First-principles data

Nb12Sn7O44 (space group P-1); PBE0; calculated band gap: 5.04 eV
Ni2SiAs (space group P21/m); r²SCAN; density: 6.96 g/cm³; energy above competing phases: 84 meV/atom; cohesive energy: 4.55 eV/atom; states at Fermi level: 0.42 per eV per atom
MgTlLi2SbSe4 (space group Cm), (113) surface plane; r2SCAN+rVV10; surface energy: 0.39 J/m2
Sc2Fe3Co (space group P-43m); r²SCAN; mean energy of a set of vacancies: 2.88 eV
PbSr7S8 (space group Fm-3m); r2SCAN+rVV10; volume: 27.1 Å³/atom
Zn2BeNa3P3 (space group Cmcm); r²SCAN; formation energy: -0.57 eV/atom
Zn5Cd2Cu2GeS10 (space group Pmm2); an optimally tuned hybrid (PBE-based, with a spin-orbit correction); calculated excess of the least direct gap over the band gap, by the optimally tuned hybrid: 0.00 eV
WNaCsOF6 (space group Cmc21); derived from HSE06, and from the study of self-trapping (r2SCAN, with the carrier's self-interaction removed), with any spin-orbit correction; calculated band gap, with any spin-orbit shift, less the depth of the self-trapped electron's level: 4.35 eV
RuAlO4 (space group Cmmm), (010) surface plane; r²SCAN; surface energy: 0.57 J/m2
VTiC2 (space group I41/amd); r²SCAN; shear modulus: 217 GPa; Young's modulus: 521 GPa
Mg2SrGe2 (space group I4/mmm); r²SCAN; net magnetic moment: 0.00 μB/atom
Ru3Nb5 (space group Im-3m), O at an interstitial site; r²SCAN; binding energy of one added O atom: 2.61 eV; volume that one added O atom takes up: 8.5 Å³; change of the cell's net moment with one O atom added: 0.00 μB
cubic MoSrO3 (space group Pm-3m); r²SCAN; density: 6.07 g/cm³; cohesive energy: 5.83 eV/atom; states at Fermi level: 0.281 per eV per atom; vs observed: density 6.12 g/cm³ (perovskite, from unit-cell volume)
Ru3Si (space group P4/mmm), H at an interstitial site; r²SCAN; change of the cell's net moment with one H atom added: 0.00 μB
NaCu5V2O12 (space group Pn-3), (100) surface; r²SCAN; work function: 6.39 eV
Mn2WTa (space group Fm-3m); PBEsol; formation energy: -0.05 eV/atom